First-principles data

## YGe3O6H3 (R3m, No. 160)
MACE-MPA-0 (machine-learned potential) results
frequency of the lowest Γ-point optical mode (negative values denote imaginary frequencies): -81.27 cm⁻¹

## Pb2MgHgS4 (lead magnesium mercury sulfide) (Pmm2, No. 25)
SevenNet-0 (machine-learned potential) results
frequency of the lowest Γ-point optical mode (negative values denote imaginary frequencies): -92.61 cm⁻¹

## FeIrNiAl intermetallic (Pmmm, No. 47)
PET-OMat-S (machine-learned potential) results
frequency of the lowest Γ-point optical mode (negative values denote imaginary frequencies): 119.4 cm⁻¹

## C4H10Se (P2_1, No. 4), under 3 GPa pressure
r2SCAN+D3(BJ) results
frequency of the lowest Γ-point optical mode (negative values denote imaginary frequencies): 45.13 cm⁻¹

## PbBi2O4 (lead bismuth oxide) (C2/m, No. 12)
MACE-MPA-0 (machine-learned potential) results
frequency of the lowest Γ-point optical mode (negative values denote imaginary frequencies): -54.40 cm⁻¹

## TiMnS8 (titanium manganese sulfide) (P422, No. 89)
LDA results
frequency of the lowest Γ-point optical mode (negative values denote imaginary frequencies): -143.6 cm⁻¹

## Co2Pt4AuPd (P4mm)
PET-OMat-S (machine-learned potential) results
frequency of the lowest Γ-point optical mode (negative values denote imaginary frequencies): 39.56 cm⁻¹

## Mg4STe3 (R3m)
LDA results
frequency of the lowest Γ-point optical mode (negative values denote imaginary frequencies): 29.98 cm⁻¹

## C2H12Ga2N2 (P2_1/c, No. 14)
PET-OMat-S+D3(BJ) (machine-learned potential) results
frequency of the lowest Γ-point optical mode (negative values denote imaginary frequencies): -51.32 cm⁻¹

## Sc3CuPd intermetallic (P2/m, No. 10)
PET-OMat-S (machine-learned potential) results
frequency of the lowest Γ-point optical mode (negative values denote imaginary frequencies): 18.49 cm⁻¹

## BaTeCl6 (C2, No. 5)
PBEsol results
frequency of the lowest Γ-point optical mode (negative values denote imaginary frequencies): 23.24 cm⁻¹

## Ba2TiSnO6 (barium titanium tin oxide) (Fm-3m, No. 225), (001)-plane biaxial strain: -2.25%, cell clamped out of plane
PBEsol results
frequency of the lowest Γ-point optical mode (negative values denote imaginary frequencies): 100.4 cm⁻¹
mean electronic dielectric constant ε∞: 5.229
directionally averaged long-wavelength refractive index: 2.287
linear birefringence (e-ray index minus o-ray index): -0.004